First-principles data

Q: What does PBEsol give for ordered PdAl0.25Ga0.75 (Im-3m, no. 229)?
A: The E_form is -0.7 eV/atom.

Q: What does GAM give for Ir4NiAu (P4/mmm, no. 123)?
A: The E_form is 0.2 eV/atom.

Task: estimate the HSE06 result for dolomite-type BaB2TiO6 (R-3).
Answer: E_form -3.0 eV/atom

Q: What does AM05 give for HfPtPdAg (I-4m2, no. 119)?
A: The E_form is -0.7 eV/atom.